Task: estimate the DFT-r2SCAN result for La3Pt4 (R-3).
Answer: electric field gradient Vzz at La -5.35 ×10²¹ V/m², quadrupole asymmetry parameter for lanthanum 0.71, magnitude of CQ(La) 26.7 MHz and La NQR frequency ν_NQR (highest line) 5.40 MHz

Q: What does DFT-r2SCAN give for CuAl (No. 123)?
A: The orbital-resolved DOS at EF for Cu 3d (eV⁻¹ per Cu atom) is 0.076 and the orbital-resolved DOS at EF for Al 3p (eV⁻¹ per Al atom) is 0.14.